CdIn4Sb4Se (R3m) by r2SCAN → formation enthalpy -0.3 eV per atom